First-principles data

r²SCAN run on zinc-blende Si₀.₅Ge₀.₅, vanadium at an interstitial site, ordered alloy, ground-state structure in each charge state (remark: the spin is unsure; not checked against measurements) finished: relaxation volume ΔV_rel of the 0 charge state = 3.9 Å³, slope of the defect formation energy versus biaxial strain in the (001) plane (tensile positive) for charge state 0 = -27 meV/%, rate of change of the formation energy with uniaxial-stress tensile strain along [110], q = 0, lowest value over orientations = -19 meV/%, strain derivative of the defect formation energy for uniaxial stress along [110] (tensile strain positive), charge state 0, maximum over defect orientations = -7 meV/%
PBEsol + Boltzmann transport run on δ-Al₃Pd₂ (remark: the same calculation in r2SCAN missed its lab check) finished: λa at 295 K, electron mean free path from (ρλ)_a/ρph,a = 22.3 nm, electron mean free path in the c direction at 295 K, as the ρλ product over the electron-phonon resistivity = 24.3 nm, λe along a (current-weighted, T = 295 K) = 24.1 nm, current-weighted electron mean free path along the c axis at 295 K = 26.7 nm